Calculated properties

Sb2STe2 (space group R3m), 2D form, 2 monolayers; r2SCAN+D3(BJ) (remark: doubtful: it includes the strain energy of another functional's geometry); cleavage energy: 0.4 J/m^2
ordered W0.5Mo0.5STe (space group Cm), 2D form, 1L; PBE+D3(BJ); cleavage energy: 0.7 J/m^2